DFT results

compound & space group & functional & remark & E_mix (ref. NiMn and CoMn, both Pm-3m) [meV atom⁻¹] \\
\hline
CoNiMn2 & P4/mmm & RPA@PBEsol & doubtful: it includes the strain energy of another functional's geometry & -28.15 \\